First-principles data

Task: estimate the HSE06 ΔSCF on r2SCAN+rVV10 geometries result for a surface Al atom (bonded to 3 O, and to Cl of the adsorbate; 0.2 Å below the adsorbate-free surface's top heavy atom) beside intact adsorbed SiMe3Cl on bare amorphous Al2O3 (coverage 0.90 per nm²) (remark: its lab check passed, but had no case like this; one small patch, and a learned potential made the glass; at best metastable, as a reacted form is lower).
Answer: XPS chemical shift of Al 2p3/2 from the substrate component -0.38 eV

Q: What does HSE06 ΔSCF on r2SCAN+rVV10 geometries give for a surface Al atom (bonded to 3 N, and to C of the adsorbate; 0.1 Å above the adsorbate-free surface's top heavy atom) beside intact adsorbed AlEt3 on clean (10$\bar{1}$0)-oriented AlN surface (surface concentration Γ = 1.08 nm⁻²) (remark: its lab check passed, but had no case like this; partly dissociated, with a bond stretched by over 18%; at best metastable, as a reacted form is lower)?
A: The XPS chemical shift of Al 2p3/2 from the substrate component is 0.61 eV.